DFT results

Crystal, System, Method, Remark, Mean nearest-neighbor distance of As [Å], Shortest nearest-neighbor distance of As [Å], Longest nearest-neighbor distance of As [Å], Displacement of As from the lattice site [Å], Mean nearest-neighbor distance of the replaced atom in the undoped host [Å], Mean linear lattice strain if the cell were freed [%]
"As-doped ZnO (P63mc, 1.39% of Zn sites substituted, 5.9×10²⁰ cm⁻³)", "periodic array of neutral dopants, at the undoped r2SCAN lattice, site symmetry m", r2SCAN, "not checked against measurements; another form is close in energy, and other methods may prefer it", 2.041, 1.843, 2.625, 0.08, 1.973, 0.163